DFT results

* orthorhombic CrP$_2$V in Imm2, (010) facet, 6.3 Å thick: PBE (remark: doubtful) surface energy 2.54 J/m2
* monoclinic Mo$_2$S$_3$Se in Cm, isolated sheet, 1L: PBE+D3(BJ) cleavage energy 0.52 J/m2
* monoclinic MoS$_2$Te$_2$W in Cm, isolated sheet, 2L: r2SCAN+D3(BJ) electron affinity 3.89 eV
* Bi2Te3, sheet: revTPSS calculated widest gap near the Fermi level 1.091 eV, calculated gap between filled and empty levels 1.091 eV
* MnP$_2$S$_6$Sn, isolated sheet: PBE net moment 0.50 μB/atom
* tetragonal CaIn$_2$La in I4/mmm: LDA density of states within about 0.4 eV of the Fermi level 0.652 states/eV per atom
* InN, (10-10) film, about 12 Å thick, with Al for the outermost In: PBEsol mean distance to the nearest neighbour 2.020 Å, height between the outermost atoms 9.525 Å, distance from a replaced site to the nearest atom of the rest of the film 1.786 Å
* rhombohedral GeSi$_3$ in R3m, (11$\bar{2}$0) facet, 7.8 Å film with H-terminated surfaces: PBEsol ionization energy 4.64 eV
* trigonal As$_3$BGa$_2$ in P3m1, (11$\bar{2}$0) facet, 5.8 Å thick: r2SCAN mean distance to the nearest neighbour 2.246 Å, distance between the film's outermost nuclei 4.543 Å, shortest distance between two atoms 2.029 Å
* monoclinic GeHfO$_8$TiZr in Pm, substitutional N on the O site (NO) (next to 1 Hf and 2 Ti), 6.25% N doping: HSE06 (remark: doubtful) calculated widest gap near the Fermi level 2.411 eV
* rhombohedral AlAs$_2$Ga in R3m, (11$\bar{2}$0) facet, 8.0 Å thick: r2SCAN calculated band gap 1.40 eV
* monoclinic MoS$_4$Te$_4$W$_3$ in Pm, neutral H interstitial defect ($\mathrm{H_{i}}$), 24-atom host supercell: r2SCAN density of states within about 0.4 eV of the Fermi level 0.258 states/eV per atom
* ScIn2GaN4 in P3m1, neutral In-on-Ga antisite, 32-atom cell, from the pure elements: SevenNet-0 (machine-learned potential) defect formation energy 0.64 eV
* trigonal Pb$_2$S$_2$SnTe in P3m1, (11$\bar{2}$0) facet, 8.7 Å thick: PBE mean distance to the nearest neighbour 2.756 Å, distance between the film's outermost nuclei 6.942 Å, shortest distance between two atoms 2.627 Å
* tetragonal NbO$_4$Ti in I$\bar{4}$m2, (100) facet, 7.8 Å thick: PBEsol (remark: doubtful) density of states within about 0.2 eV of the Fermi level 0.291 states/eV per atom
* rhombohedral C$_3$Hf$_4$N in R$\bar{3}$m, substitutional B on the C site (BC) (site 2 of 2), 1 of 12 replaced: PBEsol density of states within about 0.4 eV of the Fermi level 0.149 states/eV per atom
* orthorhombic MoTe$_4$W in Pmma: LDA calculated band gap 0.75 eV
* LaSr, film with its surfaces parallel to the (11$\bar{2}$0) planes, approximately 8 Å thick, with Ba on the outermost Sr sites: PBE work function 2.42 eV
* HfZr5N6 in C2/m: PET-OMat-S (machine-learned potential) lowest optical phonon at the zone centre (negative if imaginary) 109.2 cm⁻¹
* rhombohedral As$_4$GaIn$_4$P in R3m: PBEsol bulk modulus 59 GPa
* orthorhombic Si$_2$TiV in Pmmm, neutral Ti-on-vanadium antisite ($\mathrm{Ti_{V}}$), 32-atom host supercell: r2SCAN density of states within about 0.4 eV of the Fermi level 0.618 states/eV per atom
* 3R-CaSi2 in R-3m, (10-11) surface, 16.1 Å film: PET-OMat-S (machine-learned potential) surface energy 0.90 J/m2
* rhombohedral GaSbSe$_2$Te in R3m: PBE+D3(BJ) energy of formation -0.30 eV/atom
* hexagonal S$_4$VW in P$\bar{6}$m2, neutral vacant S site ($\mathrm{Va_{S}}$) (next to 3 V), 24-atom supercell, referenced to the pure elements: PBE+D3(BJ) defect formation energy 2.08 eV